Simulation summary

When monoclinic Cd<sub>2</sub>Zn<sub>2</sub>SeS<sub>3</sub> (C2, #5) is calculated with Stillinger-Weber (force field), the shear modulus (Hill average) is 36.04 GPa, the Young's modulus (Hill average) is 92.31 GPa, the Poisson's ratio (Hill average) is 0.281, the longitudinal speed of sound in a polycrystal is 4.970 km/s, the transverse speed of sound in a polycrystal is 2.744 km/s and the elastic Debye temperature is 320.0 K. When tetragonal HfFeGa<sub>5</sub> (P4/mmm, #123) is calculated with PET-OMat-S (machine-learned potential), the shear modulus (Hill average) is 55.58 GPa, the Young's modulus (Hill average) is 142.5 GPa, the elastic constant C11 is 190.0 GPa, the elastic constant C12 is 54.05 GPa, the elastic constant C13 is 77.39 GPa and the elastic constant C33 is 181.4 GPa. When rhombohedral Ba<sub>3</sub>In<sub>4</sub>O<sub>9</sub> (R-3, #148) is calculated with DFT-PBEsol, the shear modulus (Hill average) is 47.04 GPa, the Young's modulus (Hill average) is 124.5 GPa, the elastic constant C11 is 199.1 GPa, the elastic constant C12 is 88.74 GPa and the elastic constant C13 is 63.62 GPa. When orthorhombic LaGeNO<sub>2</sub> (Imma, #74) is calculated with MACE-MPA-0 (machine-learned potential), the shear modulus (Hill average) is 76.52 GPa, the Young's modulus (Hill average) is 197.7 GPa, the Poisson's ratio (Hill average) is 0.292, the longitudinal speed of sound in a polycrystal is 6.060 km/s, the transverse speed of sound in a polycrystal is 3.287 km/s and the elastic Debye temperature is 475.9 K.